Simulation summary

compound  theory  remark  result
Cmce P(010)/Fd-3m Ag₂MoO₄(110) interface  r²SCAN+rVV10  -  work of separation 0.61 J/m2; minimum distance across the interface d_min 2.34 angstrom; interface dipole potential step ΔV -0.78 eV
C2/c Ta₂O₅(100) deposited on P3₁21 Te(10-10)  r²SCAN+rVV10 with HSE06 band edges  -  valence band offset Ev(Ta₂O₅) − Ev(Te) -3.85 eV; conduction band offset Ec(Ta₂O₅) − Ec(Te) 0.42 eV
P4/mmm FeNi(101) on Fm-3m Ag(111)  r²SCAN+rVV10  -  work of separation 2.82 J/m2; minimum distance across the interface d_min 2.51 angstrom; contact potential Vc 0.50 eV
MgPSe₃/GaTe heterobilayer  HSE06 with r²SCAN's spin-orbit shift  -  calculated Eg(GaTe) 2.105 eV; calculated Eg(MgPSe₃) 3.039 eV
1L-SnSe₂/Ta(110) interface  r²SCAN+rVV10 with HSE06 band edges  the sheet didn't stay whole; this method failed a lab check: a barrier's change between two contacts, against spectra  electron barrier height 0.625 eV; hole barrier height 0.81 eV
P4/mmm K2PdCl4(001) on F-43m BAs(110)  r²SCAN+rVV10  -  work of separation 0.18 J/m2; minimum distance across the interface d_min 3.19 angstrom; interface dipole potential step ΔV -0.83 eV
Nb₃Pt on an InAlP₂(110) substrate  r²SCAN  -  interface energy E_int 0.61 J/m2
Ni₃Ru/amorphous HfO₂ gate stack  r²SCAN with HSE06 band edges  a learned potential made the glass; doubtful  hole barrier height 3.569 eV